1. CaAg$_{2}$Se$_{2}$ (space group P$\bar{3}$m1, trigonal): r2SCAN ΔH$_{f}$ -0.99 eV per atom
2. InGaSn (space group Fmmm, orthorhombic): r2SCAN imaginary part of the interband dielectric function at 3 eV 6.8, imaginary part of the interband dielectric function at 5 eV 1.4
3. NiFe$_{2}$Te$_{2}$ (space group Ibam, orthorhombic): r²SCAN+rVV10 Ni 3d PDOS at E$_{F}$ (states/eV/Ni atom) 0.081, Fe 3d PDOS at E$_{F}$ (states/eV/Fe atom) 0.10, Te 5s PDOS at E$_{F}$ (states/eV/Te atom) 0.001, Te 5p PDOS at E$_{F}$ (states/eV/Te atom) 0.048
4. YNiRh4Ga2 (space group P4/mmm): r2SCAN DOS at the Fermi level 0.25 per eV per atom
5. monoclinic TlGaSe2 (space group C2/c): r²SCAN+rVV10 electron effective mass m* 0.37 m₀
6. Li$_{2}$SrMgCl$_{6}$ (space group R3, rhombohedral): r2SCAN density of states effective mass for electrons 0.43 m₀, 300 K effective density of conduction-band states N$_{C}$ 7e+18 cm^-3, E$_{CB2}$ − E$_{CB1}$ 1.10 eV, hole effective mass m$_{h}$* 5.7 m₀, effective hole mass for density of states calculations 7.7 m₀, effective density of states at the valence band edge at 300 K 5.3e+20 cm^-3
7. BaTeSe (space group Imm2, orthorhombic): HSE06 calculated E$_{g}$ (with SOC) 0.00 eV
8. Gd$_{2}$ICl$_{5}$ (space group Pm, monoclinic): r²SCAN+rVV10 calculated minimum direct band gap 2.57 eV, calculated E$_{g}$ (with SOC) 2.18 eV
9. YSc3Zn4 (space group P4/mmm): r2SCAN unscreened intraband plasma energy 3.97 eV, unscreened plasma energy (minimum over polarisation directions) 3.45 eV, ħω of the lowest plasmon 13.17 eV, percentage of solar radiation absorbed by an opaque slab 48 %, visible light transmittance of a 10 nm film 29 %, energy width ΔE of the hyperbolic window 0.00 eV
10. Yb2CuGe4O12 (space group P-1): r²SCAN+U average QTAIM charge of Yb 2.24 e, average QTAIM charge of Cu 1.29 e, average QTAIM charge of Ge 2.49 e, average QTAIM charge of O -1.31 e
11. C$_{10}$H$_{11}$ClN$_{2}$O$_{2}$S (space group P$\bar{1}$, triclinic): HSE06 calculated electronic band gap 3.86 eV
12. TaNb2V (space group P4/mmm): r2SCAN absorption cross section per unit volume of a small sphere in water from 400 to 700 nm 13 μm²/μm³, absorption cross section per unit volume of a small sphere in water from 700 to 1350 nm 4.4 μm²/μm³